Q: What does r²SCAN give for Sn4Pt3MgBa2 in P-4m2?
A: The partial DOS of Ba 5d states at E_F per eV and Ba atom is 0.47, the partial DOS of Pt 5d states at E_F per eV and Pt atom is 0.29, the partial DOS of Sn 5s states at E_F per eV and Sn atom is 0.041 and the partial DOS of Sn 5p states at E_F per eV and Sn atom is 0.54.

Task: estimate the r²SCAN result for TaY5N6 in C2/m.
Answer: stiffness matrix element C44 145 GPa, stiffness matrix element C55 147 GPa, stiffness matrix element C66 140 GPa, stiffness matrix element C15 -8.2 GPa, stiffness matrix element C25 7.5 GPa and stiffness matrix element C35 -0.3 GPa

Task: estimate the r²SCAN result for In2ZrMg in P4/mmm.
Answer: plasma frequency 4.79 eV, Fermi velocity v_F (rms) 7.97 ×10⁵ m/s, bulk resistivity × electron mean free path 18.4 ×10⁻¹⁶ Ω m², smallest intraband plasma frequency 4.72 eV, largest principal value of ω_p 4.93 eV and electrical resistivity times electron mean free path (ρ·λ) for transport along the best axis 18.2 ×10⁻¹⁶ Ω m²

Q: What does r²SCAN give for Nb2O9P2 in Cmce?
A: The average Bader charge of Nb is 2.60 e, the average Bader charge of P is 3.90 e and the average Bader charge of O is -1.44 e.

Q: What does r²SCAN give for SnAu6Mg5 in Cmmm?
A: The average Bader charge of Mg is 1.63 e, the average Bader charge of Au is -1.43 e and the average Bader charge of Sn is 0.41 e.

Q: What does r²SCAN give for Mo8WV3 in Immm?
A: The partial DOS of V 3d states at E_F per eV and V atom is 0.67, the partial DOS of W 5d states at E_F per eV and W atom is 0.36 and the partial DOS of Mo 4d states at E_F per eV and Mo atom is 0.37.

Q: What does HSE06 give for RbAg2PSe2S2 in C2?
A: The theoretical E_gap is 1.83 eV.

Task: estimate the r²SCAN+U+rVV10 result for Mn5CoO12 in C2/m.
Answer: formation energy from the elements -1.61 eV per atom